Relaxed structures from a DFT study of Al on Cd's site at the Te core of the 30° Shockley partial in CdTe (F-43m)

They can include metastable forms and reference structures, such as a clean host or a free molecule. Learned potentials proposed many of the starting structures, and made any amorphous part.

The defect in the dipole's cell (AlCd287Te288, charge +1), relaxed in r2SCAN:
576
Lattice="24.8616 -22.7179 1.0841 23.4425 22.7179 -1.3517 0 0 18.5481" pbc="T T T"
Cd 33.179 11.872 -0.668
Te 30.518 10.886 -0.552
Te 17.12 14.608 -0.552
Te 19.813 7.058 -0.474
Te 27.885 7.086 -0.455
Cd 30.543 8.061 -0.53
Te 22.473 10.843 -0.488
Cd 17.087 11.75 -0.549
Cd 25.154 11.802 -0.49
Te 25.171 14.64 -0.465
Cd 19.813 15.552 -0.474
Cd 27.85 15.613 -0.508
Cd 27.955 4.256 -0.359
Cd 22.502 8.003 -0.446
Te 19.877 18.402 -0.392
Te 27.898 18.447 -0.424
Cd 22.574 19.372 -0.374
Te 30.877 -0.51 -0.131
Cd 17.434 0.321 -0.091
Cd 25.532 0.466 -0.136
Cd 33.488 0.514 -0.132
Te 20.362 -4.249 0.134
Cd 31.104 -3.351 0.108
Cd 23.025 -3.32 0.063
Te 36.621 -4.219 0.203
Te 17.768 -8.036 0.345
Cd 36.6 -7.104 0.324
Cd 15.04 -3.252 0.338
Cd 12.415 -7.071 0.61
Cd 39.329 -3.387 0.607
Te 9.738 -8.031 0.729
Te 12.395 -4.27 0.689
Cd 7.136 -3.279 0.843
Te 39.592 -0.509 0.909
Te 47.589 -0.501 0.853
Cd 44.943 0.468 0.915
Te 7.248 -0.443 0.953
Cd 4.607 0.502 1.08
Te 4.901 3.335 1.318
Cd 7.628 4.25 1.32
Cd 39.953 4.377 1.324
Te 7.657 7.103 1.441
Te 39.928 7.179 1.407
Cd 37.234 0.758 1.568
Te 13.11 3.158 1.637
Te 37.25 3.513 1.637
Cd 10.364 7.982 1.57
Cd 34.537 8.132 1.626
Te 34.532 10.941 1.641
Cd 13.077 11.764 1.631
Te 15.774 7.037 1.745
Cd 15.737 4.184 1.757
Te 31.899 7.114 1.785
Cd 18.452 7.993 1.841
Te 18.446 10.84 1.777
Te 26.5 10.862 1.827
Cd 21.132 11.782 1.831
Cd 29.171 11.831 1.771
Te 21.156 14.627 1.846
Te 29.177 14.66 1.804
Te 21.214 3.303 1.895
Cd 31.933 4.294 1.868
Te 23.854 7.074 1.879
Cd 26.527 8.027 1.861
Cd 23.841 15.585 1.858
Te 23.896 18.426 1.939
Cd 26.583 19.404 1.903
Cd 13.598 0.28 2.007
Te 29.305 3.292 1.967
Cd 23.895 4.235 1.952
Te 18.859 -0.464 2.243
Te 26.877 -0.492 2.194
Te 34.87 -0.506 2.199
Cd 21.506 0.476 2.166
Cd 29.526 0.467 2.174
Cd 24.405 -18.443 2.441
Te 24.385 -4.257 2.388
Te 32.496 -4.268 2.443
Cd 19.002 -3.299 2.448
Cd 27.055 -3.327 2.377
Te 21.719 -19.421 2.513
Te 24.471 -15.606 2.53
Cd 27.157 -14.657 2.504
Te 27.176 -11.814 2.528
Cd 29.862 -10.886 2.545
Te 21.784 -8.026 2.547
Te 29.851 -8.037 2.498
Cd 24.457 -7.093 2.489
Cd 35.186 -3.375 2.486
Cd 19.175 -14.618 2.623
Te 35.249 -11.872 2.621
Cd 21.823 -10.855 2.571
Cd 32.538 -7.13 2.553
Te 16.369 -4.283 2.62
Te 19.147 -11.8 2.666
Te 37.95 -8.077 2.65
Cd 16.42 -7.097 2.67
Cd 13.771 -10.848 2.846
Cd 40.642 -7.162 2.848
Te 13.752 -8.037 2.909
Te 40.698 -4.295 2.922
Cd 43.413 -3.369 3.013
Cd 11.115 -3.288 3.044
Cd 8.408 -7.08 3.057
Te 8.434 -4.26 3.145
Te 43.594 -0.52 3.223
Cd 40.984 0.514 3.234
Te 11.184 -0.481 3.334
Cd 8.574 0.535 3.264
Te 3.274 -0.472 3.391
Cd 0.624 0.482 3.446
Te 41.186 3.317 3.625
Te 8.951 3.343 3.667
Cd 38.588 8.119 3.738
Cd 11.709 4.175 3.888
Te 11.703 7.04 3.902
Te 35.901 7.213 3.935
Cd 35.852 4.418 3.969
Te 14.411 10.824 3.974
Cd 33.178 11.871 3.969
Te 17.197 3.284 4.104
Cd 14.392 7.956 4.061
Cd 30.541 8.059 4.106
Te 30.517 10.884 4.083
Cd 17.091 11.771 4.093
Cd 25.16 11.807 4.149
Te 17.125 14.627 4.088
Cd 27.852 15.615 4.13
Te 33.281 3.318 4.195
Cd 19.869 4.223 4.231
Te 19.82 7.069 4.159
Te 27.883 7.085 4.18
Cd 22.498 8.013 4.195
Te 22.481 10.853 4.151
Te 25.173 14.644 4.173
Cd 19.819 15.561 4.166
Te 19.881 18.41 4.247
Te 27.894 18.448 4.212
Te 25.278 3.299 4.284
Cd 27.938 4.253 4.27
Cd 22.578 19.376 4.266
Te 14.904 -0.513 4.503
Te 22.863 -0.475 4.495
Te 30.875 -0.509 4.51
Cd 25.516 0.472 4.494
Cd 33.487 0.513 4.507
Cd 17.518 0.474 4.579
Cd 28.424 -18.446 4.725
Te 28.423 -4.264 4.707
Cd 23.021 -3.309 4.696
Cd 31.101 -3.349 4.747
Te 25.723 -19.402 4.751
Cd 20.432 -18.435 4.841
Te 28.493 -15.602 4.817
Cd 25.833 -10.873 4.847
Te 25.808 -8.033 4.811
Cd 28.486 -7.109 4.811
Te 20.363 -4.25 4.766
Te 36.623 -4.222 4.838
Te 20.472 -15.607 4.933
Cd 31.19 -14.677 4.851
Cd 23.152 -14.646 4.855
Te 23.153 -11.811 4.888
Te 31.217 -11.824 4.863
Cd 33.915 -10.921 4.943
Te 33.918 -8.053 4.877
Cd 20.431 -7.079 4.865
Cd 15.025 -3.297 4.942
Cd 17.803 -10.861 4.992
Te 17.771 -8.043 4.981
Cd 36.602 -7.109 4.953
Te 15.121 -11.787 5.151
Cd 12.417 -7.093 5.249
Cd 39.33 -3.387 5.242
Te 9.735 -8.032 5.367
Te 12.394 -4.286 5.352
Cd 7.135 -3.29 5.476
Te 39.592 -0.508 5.544
Te 47.59 -0.497 5.492
Te 7.251 -0.454 5.587
Cd 44.943 0.47 5.552
Cd 4.612 0.5 5.721
Cd 12.49 0.289 5.832
Te 4.884 3.332 5.964
Cd 7.605 4.248 5.998
Cd 39.953 4.378 5.96
Te 39.928 7.18 6.044
Te 7.661 7.1 6.091
Cd 37.234 0.758 6.204
Te 13.04 3.158 6.192
Cd 10.377 7.962 6.239
Te 37.251 3.512 6.274
Cd 34.534 8.129 6.263
Te 34.53 10.939 6.278
Cd 13.063 11.792 6.279
Cd 15.745 4.072 6.428
Te 15.745 6.966 6.376
Te 31.896 7.113 6.422
Te 18.437 10.818 6.411
Cd 29.175 11.83 6.408
Te 29.177 14.658 6.441
Cd 31.922 4.292 6.503
Te 23.863 7.079 6.513
Cd 18.41 7.96 6.461
Cd 26.533 8.031 6.498
Te 26.505 10.864 6.465
Cd 21.119 11.772 6.467
Te 21.153 14.62 6.484
Cd 23.838 15.582 6.496
Cd 26.584 19.401 6.544
Te 21.258 3.303 6.568
Te 29.292 3.293 6.6
Cd 23.928 4.241 6.603
Te 23.897 18.423 6.578
Te 26.864 -0.487 6.827
Te 34.873 -0.51 6.836
Cd 21.517 0.473 6.805
Cd 29.514 0.468 6.81
Te 18.878 -0.471 6.888
Te 24.377 -4.25 7.024
Cd 27.048 -3.322 7.013
Te 21.721 -19.42 7.15
Cd 24.41 -18.445 7.078
Cd 27.161 -14.66 7.138
Te 29.855 -8.04 7.132
Cd 24.451 -7.087 7.124
Te 32.498 -4.27 7.077
Cd 35.19 -3.381 7.122
Cd 18.99 -3.304 7.072
Te 24.473 -15.608 7.165
Te 27.18 -11.817 7.162
Cd 29.866 -10.89 7.178
Cd 21.821 -10.846 7.209
Te 21.777 -8.016 7.188
Cd 32.542 -7.132 7.184
Cd 19.176 -14.617 7.26
Te 35.25 -11.884 7.273
Te 19.147 -11.799 7.304
Te 37.947 -8.056 7.294
Cd 16.42 -7.091 7.298
Te 16.36 -4.284 7.252
Cd 13.771 -10.852 7.483
Cd 40.643 -7.153 7.487
Te 13.755 -8.042 7.551
Te 40.698 -4.288 7.561
Cd 8.406 -7.081 7.697
Cd 43.413 -3.365 7.65
Cd 11.079 -3.226 7.668
Te 8.422 -4.264 7.786
Te 43.593 -0.516 7.86
Cd 8.642 0.422 7.903
Cd 40.981 0.514 7.87
Te 3.276 -0.474 8.03
Cd 0.626 0.482 8.085
Te 11.232 -0.492 8.163
Te 8.931 3.277 8.315
Te 41.186 3.317 8.262
Cd 38.588 8.12 8.375
Cd 11.69 4.041 8.513
Cd 35.851 4.418 8.604
Te 11.711 6.95 8.553
Te 35.901 7.213 8.572
Te 14.405 10.816 8.607
Cd 33.178 11.868 8.607
Cd 14.373 7.948 8.658
Cd 30.541 8.059 8.745
Te 30.517 10.883 8.723
Cd 17.087 11.765 8.718
Te 17.122 14.623 8.724
Te 17.192 3.232 8.807
Te 33.28 3.317 8.827
Te 19.817 7.06 8.778
Te 27.883 7.085 8.819
Cd 22.494 8.007 8.822
Te 22.48 10.849 8.785
Cd 25.159 11.805 8.785
Te 25.174 14.643 8.81
Cd 19.816 15.559 8.801
Cd 27.852 15.613 8.767
Te 14.869 -0.569 8.935
Te 25.282 3.299 8.942
Cd 19.847 4.212 8.865
Cd 27.941 4.254 8.916
Te 19.879 18.409 8.883
Te 27.897 18.446 8.853
Cd 22.576 19.375 8.902
Te 22.859 -0.473 9.145
Te 30.875 -0.511 9.14
Cd 25.514 0.471 9.137
Cd 33.486 0.513 9.139
Cd 17.444 0.371 9.219
Te 28.423 -4.265 9.338
Cd 23.012 -3.309 9.336
Te 25.721 -19.402 9.394
Cd 28.421 -18.448 9.376
Te 25.809 -8.034 9.442
Cd 28.487 -7.11 9.443
Te 20.347 -4.23 9.412
Cd 31.102 -3.351 9.38
Cd 20.432 -18.436 9.476
Te 28.489 -15.603 9.457
Cd 31.183 -14.674 9.488
Cd 23.154 -14.648 9.489
Te 23.154 -11.813 9.52
Te 31.215 -11.821 9.502
Cd 25.835 -10.874 9.479
Te 33.917 -8.045 9.516
Cd 20.424 -7.061 9.507
Te 36.623 -4.221 9.48
Te 20.472 -15.608 9.569
Cd 17.802 -10.856 9.629
Cd 33.91 -10.91 9.577
Te 17.768 -8.038 9.616
Cd 36.603 -7.107 9.603
Cd 15.043 -3.261 9.606
Te 15.122 -11.787 9.79
Cd 12.416 -7.084 9.886
Cd 39.33 -3.386 9.883
Te 9.737 -8.036 10.004
Te 12.4 -4.286 9.962
Cd 7.136 -3.284 10.122
Te 47.589 -0.498 10.128
Te 39.591 -0.508 10.183
Te 7.239 -0.449 10.242
Cd 44.942 0.469 10.19
Cd 4.602 0.502 10.363
Te 4.895 3.333 10.611
Cd 7.623 4.244 10.633
Cd 39.952 4.377 10.596
Te 7.656 7.097 10.726
Te 39.928 7.179 10.68
Cd 37.232 0.758 10.844
Cd 10.365 7.972 10.828
Te 13.113 3.162 10.886
Te 37.249 3.513 10.909
Cd 34.537 8.131 10.901
Te 34.532 10.94 10.917
Cd 13.074 11.764 10.927
Cd 15.737 4.195 11.038
Te 15.772 7.044 11
Te 18.446 10.84 11.045
Cd 29.173 11.832 11.046
Cd 31.932 4.293 11.14
Te 23.854 7.076 11.149
Te 31.899 7.114 11.06
Cd 18.453 7.993 11.078
Cd 26.527 8.029 11.135
Te 26.501 10.863 11.104
Cd 21.131 11.782 11.099
Te 21.155 14.627 11.12
Te 29.18 14.661 11.079
Cd 23.841 15.585 11.132
Cd 13.554 0.278 11.205
Te 21.224 3.303 11.225
Te 29.304 3.291 11.237
Cd 23.904 4.238 11.25
Te 23.895 18.425 11.215
Cd 26.582 19.402 11.179
Cd 29.524 0.466 11.444
Te 26.875 -0.492 11.46
Te 34.869 -0.507 11.471
Cd 21.509 0.473 11.451
Cd 27.052 -3.327 11.646
Te 18.854 -0.444 11.559
Cd 24.404 -18.444 11.717
Te 24.383 -4.256 11.654
Te 32.495 -4.269 11.714
Cd 18.999 -3.282 11.737
Te 21.718 -19.42 11.788
Te 24.471 -15.607 11.803
Cd 27.158 -14.658 11.777
Te 27.176 -11.815 11.799
Cd 21.822 -10.853 11.842
Cd 29.861 -10.887 11.814
Te 21.782 -8.023 11.815
Te 29.851 -8.037 11.769
Cd 24.455 -7.093 11.758
Cd 32.538 -7.131 11.824
Cd 35.186 -3.376 11.759
Cd 19.175 -14.618 11.896
Te 35.249 -11.88 11.904
Te 19.146 -11.8 11.94
Te 37.949 -8.077 11.937
Cd 16.425 -7.107 11.943
Te 16.375 -4.293 11.89
Cd 13.772 -10.851 12.122
Cd 40.642 -7.162 12.126
Te 13.755 -8.04 12.189
Te 40.697 -4.296 12.199
Cd 8.411 -7.079 12.33
Cd 43.412 -3.37 12.289
Cd 11.125 -3.29 12.307
Te 8.442 -4.259 12.421
Te 43.593 -0.52 12.498
Cd 8.583 0.533 12.538
Cd 40.983 0.513 12.508
Te 11.197 -0.478 12.615
Te 3.267 -0.473 12.671
Cd 0.618 0.482 12.724
Te 41.184 3.317 12.899
Te 9.005 3.338 12.963
Cd 38.59 8.119 13.013
Cd 11.777 4.175 13.151
Cd 35.854 4.419 13.242
Te 11.691 7.03 13.189
Te 35.902 7.213 13.209
Cd 33.18 11.873 13.244
Cd 14.377 7.917 13.297
Te 14.415 10.787 13.266
Te 19.816 7.068 13.416
Cd 30.543 8.062 13.38
Te 22.474 10.849 13.424
Te 30.519 10.887 13.359
Cd 17.091 11.755 13.361
Cd 25.156 11.805 13.424
Te 17.122 14.612 13.364
Te 25.172 14.642 13.448
Cd 19.815 15.553 13.441
Cd 27.851 15.613 13.405
Te 17.126 3.336 13.545
Te 33.283 3.318 13.467
Cd 19.88 4.235 13.547
Cd 27.953 4.256 13.547
Te 27.885 7.086 13.454
Cd 22.504 8.01 13.463
Te 19.878 18.403 13.522
Te 27.898 18.447 13.487
Cd 22.574 19.372 13.541
Te 25.296 3.295 13.568
Te 14.922 -0.535 13.712
Te 22.88 -0.486 13.769
Te 30.876 -0.509 13.779
Cd 25.531 0.467 13.769
Cd 33.487 0.514 13.779
Cd 17.515 0.462 13.904
Te 25.719 -19.403 14.031
Cd 28.417 -18.445 14.011
Te 20.369 -4.254 14.041
Te 28.423 -4.264 13.976
Cd 23.03 -3.32 13.972
Cd 31.101 -3.349 14.017
Cd 20.429 -18.435 14.114
Te 28.488 -15.601 14.094
Cd 31.183 -14.671 14.125
Cd 23.151 -14.647 14.126
Te 31.211 -11.82 14.137
Cd 25.832 -10.874 14.116
Te 25.807 -8.034 14.08
Cd 20.433 -7.084 14.138
Cd 28.485 -7.109 14.081
Te 36.621 -4.221 14.114
Te 20.47 -15.607 14.207
Te 23.152 -11.812 14.158
Cd 33.907 -10.919 14.214
Te 33.915 -8.052 14.152
Cd 36.598 -7.106 14.233
Cd 15.036 -3.318 14.211
Cd 17.804 -10.861 14.268
Te 17.772 -8.043 14.26
Te 15.123 -11.788 14.428
Cd 12.419 -7.088 14.525
Cd 39.329 -3.388 14.518
Te 9.737 -8.028 14.643
Te 12.397 -4.277 14.627
Cd 7.138 -3.289 14.75
Te 39.593 -0.51 14.82
Te 47.585 -0.501 14.768
Cd 44.94 0.468 14.828
Te 7.251 -0.451 14.858
Cd 4.61 0.502 14.995
Cd 12.578 0.215 15.106
Te 4.9 3.334 15.239
Cd 39.953 4.377 15.234
Cd 7.623 4.251 15.27
Te 39.929 7.179 15.318
Te 7.653 7.103 15.365
Cd 37.235 0.758 15.477
Te 13.259 3.222 15.501
Te 37.25 3.512 15.547
Cd 10.36 7.972 15.519
Cd 34.537 8.132 15.537
Te 34.533 10.942 15.553
Cd 13.06 11.781 15.556
Al 15.774 4.141 15.689
Te 15.748 6.838 15.654
Te 31.899 7.115 15.696
Cd 18.446 7.919 15.74
Te 18.416 10.776 15.686
Te 26.504 10.866 15.739
Cd 21.102 11.748 15.741
Cd 29.176 11.835 15.682
Te 29.182 14.663 15.715
Te 21.276 3.287 15.848
Cd 31.932 4.295 15.778
Te 23.861 7.079 15.787
Cd 26.535 8.033 15.772
Te 21.143 14.6 15.758
Cd 23.828 15.572 15.77
Cd 26.581 19.397 15.816
Te 29.304 3.293 15.875
Cd 23.948 4.244 15.881
Te 23.893 18.415 15.851
Te 26.876 -0.492 16.101
Te 34.871 -0.506 16.109
Cd 21.558 0.456 16.085
Cd 29.525 0.468 16.084
Te 18.912 -0.483 16.171
Te 24.387 -4.257 16.298
Cd 27.056 -3.327 16.287
Te 21.716 -19.421 16.424
Cd 24.402 -18.444 16.353
Te 24.469 -15.607 16.439
Cd 27.155 -14.656 16.413
Te 27.174 -11.814 16.436
Te 29.851 -8.035 16.406
Cd 24.456 -7.094 16.398
Te 32.496 -4.267 16.35
Cd 35.187 -3.376 16.396
Cd 19.002 -3.328 16.351
Cd 19.176 -14.618 16.535
Te 35.243 -11.88 16.547
Cd 21.823 -10.853 16.482
Cd 29.859 -10.884 16.451
Te 21.782 -8.023 16.459
Cd 32.537 -7.128 16.457
Te 16.362 -4.276 16.534
Te 19.148 -11.8 16.58
Te 37.946 -8.068 16.568
Cd 16.423 -7.087 16.577
Cd 13.773 -10.848 16.758
Te 13.757 -8.036 16.827
Cd 40.641 -7.161 16.762
Te 40.696 -4.295 16.835
Cd 43.411 -3.369 16.925
Cd 11.091 -3.197 16.942
Cd 8.411 -7.071 16.971
Te 8.436 -4.251 17.058
Te 43.591 -0.52 17.136
Cd 40.982 0.513 17.145
Cd 8.643 0.44 17.163
Te 3.273 -0.477 17.301
Te 11.248 -0.449 17.419
Cd 0.624 0.481 17.358
Te 41.184 3.316 17.536
Te 8.996 3.292 17.566
Cd 38.59 8.12 17.649
Cd 11.762 4.054 17.818
Te 11.703 6.954 17.825
Te 35.902 7.214 17.846
Te 17.085 3.291 17.896
Cd 35.854 4.419 17.879
Te 14.413 10.774 17.866
Cd 14.366 7.905 17.978
Te 33.283 3.319 18.104
Cd 19.82 4.219 18.094
Te 14.844 -0.55 18.228
Te 25.299 3.294 18.212
Te 22.879 -0.484 18.426
Cd 28.418 -18.445 18.641
Te 28.425 -4.265 18.616
Te 25.72 -19.403 18.664
Te 28.484 -15.6 18.729
Te 25.809 -8.034 18.72
Cd 28.488 -7.11 18.72
Cd 20.43 -18.436 18.752
Te 20.472 -15.609 18.844
Cd 31.175 -14.664 18.762
Cd 23.153 -14.648 18.765
Te 23.154 -11.814 18.797
Te 31.208 -11.814 18.774
Cd 25.834 -10.874 18.757
Te 33.913 -8.039 18.788
Cd 20.431 -7.079 18.78
Cd 17.802 -10.855 18.904
Cd 33.902 -10.902 18.851
Te 15.122 -11.786 19.064
